First-principles data

At the r2SCAN with spin-orbit coupling level, AgAs3 in I-42d, tetragonal shows an E_inv (r2SCAN, negative for inverted bands) of -0.70 eV.
According to r2SCAN with spin-orbit coupling, HgSb2 in I4122 has an E_inv (r2SCAN, negative for inverted bands) of -0.60 eV.
According to r2SCAN with spin-orbit coupling, Sb2Po2Te in R-3m, rhombohedral has an E_inv (r2SCAN, negative for inverted bands) of -0.77 eV.
At the r2SCAN with spin-orbit coupling level, MgTiTa2N4 in Pmma, orthorhombic shows an E_inv (r2SCAN, negative for inverted bands) of -1.02 eV.
According to r2SCAN with spin-orbit coupling, FeS in P4/nmm, tetragonal has an E_inv (r2SCAN, negative for inverted bands) of 0.53 eV.
According to r2SCAN with spin-orbit coupling, Bi2As2Se3 in R-3m, rhombohedral has an E_inv (r2SCAN, negative for inverted bands) of -1.20 eV.
According to r2SCAN with spin-orbit coupling, BaCdInBi2 in P6_3/mmc, hexagonal has an E_inv (r2SCAN, negative for inverted bands) of -0.93 eV.
According to r2SCAN with spin-orbit coupling, K6Hg3PbSn2 in Cmcm, orthorhombic has an E_inv (r2SCAN, negative for inverted bands) of 0.42 eV.
According to r2SCAN with spin-orbit coupling, Ba3Pb4Ge2 in P-3m1, trigonal has an E_inv (r2SCAN, negative for inverted bands) of -1.27 eV.
According to r2SCAN with spin-orbit coupling, InSb in R-3m has an E_inv (r2SCAN, negative for inverted bands) of -0.14 eV.
At the r2SCAN with spin-orbit coupling level, ScPdAs in Pnma shows an E_inv (r2SCAN, negative for inverted bands) of -0.86 eV.
At the r2SCAN with spin-orbit coupling level, Ag2Bi4Se7 in R-3m, rhombohedral shows an E_inv (r2SCAN, negative for inverted bands) of -0.22 eV.
At the r2SCAN with spin-orbit coupling level, Tl2PoTe3 in C2/m, monoclinic shows an E_inv (r2SCAN, negative for inverted bands) of -0.16 eV.
At the r2SCAN with spin-orbit coupling level, Os2HfSi in Fm-3m shows an E_inv (r2SCAN, negative for inverted bands) of 0.75 eV.
At the r2SCAN with spin-orbit coupling level, SbAs in C2/m, monoclinic shows an E_inv (r2SCAN, negative for inverted bands) of -0.42 eV.
At the r2SCAN with spin-orbit coupling level, RbCdInBi2 in P2/m, monoclinic shows an E_inv (r2SCAN, negative for inverted bands) of -0.51 eV.